DFT results

gaseous SiH3(NEtMe), name: (ethylmethylamino)silane by B2GP-PLYP-D3(BJ)//ωB97X-D3(BJ) (remark: not checked against measurements) → vertical ionisation energy (VIE) 8.39 eV, adiabatic ionisation potential (AIP) 7.93 eV